Computed values

[HSE] delafossite YCuO₂ (space group R-3m, No. 166): calculated E_gap = 3.98 eV; vs experimental value: YCuO2 (phase not stated): optical gap 3.5 eV
[r²SCAN] NbW₄Mo₂ (space group Cm, No. 8), -1.5% biaxial strain parallel to (001): calculated E_gap = 0.00 eV